We ran RPBE on r2SCAN geometries on Au diffusing by the vacancy mechanism in NbN (niobium nitride) (P-6m2) (substitutional on the Nb site, paired with V_Nb) (remark: the same calculation in r2SCAN missed its lab check) and found that its activation energy for diffusion with a frozen-in vacancy concentration is 2.15 eV.